When Co [P6₃/mmc] (under uniaxial strain perpendicular to (10-10), in-plane lattice parameters fixed) is calculated with PBEsol (remark: past the first instability in PBEsol), the in-plane normal stress component parallel to [-12-10] at the stress maximum (positive if tensile) is 18.6 GPa, the tension-positive in-plane direct stress at right angles to [-12-10] at the highest stress reached is 22.5 GPa, the smallest cobalt–cobalt separation at maximum stress between atoms that were neighbours at zero strain is 2.46 angstrom and the max. Co-Co interatomic distance at max. stress (zero-strain neighbor list) is 2.97 angstrom.